DFT results

rock-salt SnTe (Fm-3m), (110) surface, ending in SnTe over SnTe by r²SCAN+rVV10 → WF 4.30 eV; vs experiment: SnTe (cubic, Fm-3m): work function 5.4 eV (298 K)
(110) tetragonal Sc5SiS4 surface (I4/m), top layer ScS, then ScS and ScSi by r2SCAN → WF 2.69 eV
(10-10) hexagonal ErRhSn surface (P-62m), top layer Er, then Rh by r2SCAN → WF 3.69 eV
(001) tetragonal Y3C4 surface (P4/mnc), top layer 4 Y, then C by r2SCAN → WF 3.13 eV
Ni2ZrSb (P63/mmc), (10-10) surface, ending in half a plane of Sb over Ni2Zr by r2SCAN → WF 4.82 eV
HfTiN2 (R-3m), (10-11) surface, ending in Hf over N by r2SCAN → WF 3.72 eV
(111) cubic ScCu4Sn surface (F-43m), top layer Sn, then Cu by r2SCAN → WF 4.35 eV
CuSiAsS (R3m), (11-20) surface, ending in CuSiAsS over CuSiAsS by r2SCAN → WF 4.82 eV
(001) tetragonal FeNiRh4Al2 surface (P4/mmm), top layer 2 Rh, then FeAl by r2SCAN → WF 4.29 eV
(0001) rhombohedral Ta4Nb3 surface (R-3m), top layer Nb, then Ta, Ta, Nb and Ta by r2SCAN → WF 3.70 eV
(11-21) hexagonal Y3NiPt2Zn3 surface (P-62m), top layer 2 Pt, then 2 Y by r2SCAN → WF 3.45 eV
(111) orthorhombic Ba3Ge5 surface (Cmcm), top layer Ba, then Ba and BaGe2 by r2SCAN → WF 1.96 eV
KV4O10 (Cmcm), (010) surface, ending in 2 O over 2 V and 2 O by r2SCAN → WF 5.91 eV
(101) tetragonal LaIrGe3 surface (I4mm), top layer half a plane of La, then Ge by r2SCAN → WF 3.21 eV
(101) tetragonal Ba3Lu2O7 surface (I4/mmm), top layer Ba, then O by r2SCAN → WF 3.41 eV
(001) tetragonal Nb4NiSi surface (P4/mcc), top layer NiSi, then 4 Nb by r2SCAN → WF 4.46 eV